Computed values

Within r2SCAN, Ga₂Ni₃Ba (C2/m, #12) is found to have an absorption cross section per unit volume of a small sphere in water from 400 to 700 nm of 25 μm²/μm³ and an absorption cross section per unit volume of a small sphere in water from 700 to 1350 nm of 6.2 μm²/μm³.
Y8PdCu2 (C2/m) was studied in r2SCAN, where its Fermi-level DOS projected onto Y 4d orbitals (per eV per Y atom) equals 0.89, its Fermi-level DOS projected onto Pd 4d orbitals (per eV per Pd atom) equals 0.33 and its Fermi-level DOS projected onto Cu 3d orbitals (per eV per Cu atom) equals 0.073.
In₄MgCuS₈ (R3m, #160) was studied in r2SCAN, where its theoretical band-gap energy equals 0.00 eV.
InCsTe₂ (C2/c, #15) was studied in r2SCAN+rVV10, where its Cs 5p orbital occupancy per atom equals 6.0, its VBM-referenced center of mass of the occupied Cs 5p partial DOS equals -8.30 eV, its In 5s orbital occupancy per atom equals 1.1, its VBM-referenced center of mass of the occupied In 5s partial DOS equals -5.54 eV, its In 5p orbital occupancy per atom equals 1.8 and its Te 5s orbital occupancy per atom equals 1.7.
CuY₂RbS₄ (Cmcm, #63) was studied in r2SCAN, where its EFG V_zz (Rb) equals -2.05 ×10²¹ V/m², its η of the EFG at Rb equals 0.10, its absolute value of eQV_zz/h at the rubidium nucleus equals 6.62 MHz, its highest ν_NQR(Rb) equals 3.31 MHz, its EFG V_zz (Y) equals 1.19 ×10²¹ V/m² and its η of the EFG at Y equals 0.16.
ThMgGe2 (I4/mmm) was studied in r2SCAN, where its absolute value of eQV_zz/h at the magnesium nucleus equals 1.03 MHz and its highest ν_NQR(Mg) equals 0.308 MHz.
ScLiCs₂Cl₆ (Fm3̄m, #225) was studied in r2SCAN+rVV10, where its energy offset between the first and second valence bands equals 0.00 eV.
TiLi₂Rb₃F₉ (P3̄m1, #164) was studied in r2SCAN, where its absolute value of eQV_zz/h at the titanium nucleus equals 0.804 MHz and its highest ν_NQR(Ti) equals 0.172 MHz.
Within r2SCAN, NiCm₆Si₂S₁₄ (P3, #143) is found to have a ΔH_f of -1.76 eV/atom.
RhNiAs₄ (P2₁/c, #14) was studied in r2SCAN, where its reflectance (λ = 450 nm) equals 58 %, its reflectance (λ = 550 nm) equals 57 %, its reflectance (λ = 633 nm) equals 55 % and its reflectance (λ = 650 nm) equals 55 %.
Cu2Zn3(AsO4)4 (P1) was studied in r2SCAN, where its mean atoms-in-molecules (AIM) basin volume for Cu equals 10.3 Å3, its mean atoms-in-molecules (AIM) basin volume for Zn equals 9.7 Å3, its mean atoms-in-molecules (AIM) basin volume for As equals 7.6 Å3 and its mean atoms-in-molecules (AIM) basin volume for O equals 14.3 Å3.
PuMnKTe₃ (P2₁/m, #11) was studied in r2SCAN+rVV10, where its electron density-of-states effective mass equals 6.9 mₑ, its 300 K effective density of conduction-band states N_C equals 4.5e+20 cm^-3, its energy offset of the next same-spin conduction band equals 0.05 eV, its separation between E_c↑ and E_c↓ equals 0.69 eV, its hole effective mass equals 1.9 mₑ and its valence band DOS mass equals 4.0 mₑ.
Within r2SCAN, RhCrHf₂ (P4/mmm, #123) is found to have a magnetization M of 0.27 μB/atom.
Within r2SCAN, ZrAsH (P6̄m2, #187) is found to have an absorption cross section per unit volume of a small sphere in water from 400 to 700 nm of 7.8 μm²/μm³ and an absorption cross section per unit volume of a small sphere in water from 700 to 1350 nm of 1.8 μm²/μm³.
ScYS₃ (Pnma, #62) was studied in HSE06, where its theoretical band-gap energy equals 2.76 eV.
Within r2SCAN, NiYSb₂ (P4/nmm, #129) is found to have a density of states at the Fermi level with spin-orbit coupling of 0.54 per eV per atom.
CuRh₂Hf₃ (P4/mmm, #123) was studied in r2SCAN, where its bulk modulus B_0 equals 172 GPa.
Ga₂Zn₆Sr (P4/mmm, #123) was studied in r2SCAN, where its density of electronic states at ε_F equals 0.26 per eV per atom.
IrY₃C₄ (Immm, #71) was studied in r2SCAN, where its density of electronic states at ε_F equals 0.33 per eV per atom.
Zn₂RhNb (F4̄3m, #216) was studied in r2SCAN, where its absorption cross section per unit volume of a small sphere in water from 400 to 700 nm equals 10 μm²/μm³ and its absorption cross section per unit volume of a small sphere in water from 700 to 1350 nm equals 1.3 μm²/μm³.
Rh₄La₃As₄ (Immm, #71) was studied in r2SCAN, where its ΔH_f equals -1.20 eV/atom.
Within r2SCAN, ordered Pd₃In₀.₂₅Ga₀.₇₅ (P4/mmm, #123) is found to have a density of electronic states at ε_F of 0.78 per eV per atom.
Sn₄In₂PdSr₂ (I4/mmm, #139) was studied in r2SCAN, where its minimum palladium–indium bond distance d_min equals 2.72 Å, its minimum palladium–tin bond distance d_min equals 2.74 Å and its minimum strontium–tin bond distance d_min equals 3.50 Å.
Within HSE06, C11H10CuN4O5 (P-1) is found to have a theoretical band-gap energy of 3.67 eV.
IrCoFe₄ (C2/m, #12) was studied in r2SCAN, where its ΔH_f equals -0.17 eV/atom.
Within r2SCAN, Pt₂LaSr (Amm2, #38) is found to have a density of states at the Fermi level with spin-orbit coupling of 0.54 per eV per atom.
Bi₂Sc₂Sr₂P (I4/mmm, #139) was studied in r2SCAN+rVV10, where its ħω_p equals 2.16 eV, its RMS Fermi velocity equals 2.68 ×10⁵ m/s, its ρλ equals 32.1 ×10⁻¹⁶ Ω m², its smallest principal plasma frequency equals 0.96 eV, its largest intraband plasma frequency equals 2.56 eV and its resistivity × MFP along the best axis equals 23.4 ×10⁻¹⁶ Ω m².
NiSc2TiO6 (R3) was studied in r2SCAN+U, where its C15 equals 1.7 GPa.
ZnCo₂V (P4/mmm, #123) was studied in r2SCAN, where its ħω_p equals 3.30 eV, its RMS Fermi velocity equals 2.83 ×10⁵ m/s, its ρλ equals 14.6 ×10⁻¹⁶ Ω m², its smallest principal plasma frequency equals 3.18 eV, its largest intraband plasma frequency equals 3.55 eV and its resistivity × MFP along the best axis equals 12.8 ×10⁻¹⁶ Ω m².
Ru₃ZrSc₂Si₃ (Amm2, #38) was studied in r2SCAN, where its bulk modulus B_0 equals 178 GPa.
Within r2SCAN, Sr2Au12Zn5 (R-3m) is found to have an average volume per atom of 18.9 Å3/atom.
Y2ZnTe4 (Pnma) was studied in r2SCAN+SOC, where its spin splitting ΔE_VB equals 0.00 meV, its VB spin-splitting coefficient α equals 0.00 eV Å, its conduction band spin-splitting energy equals 0.00 meV and its conduction band spin splitting parameter α_c equals 0.00 eV Å.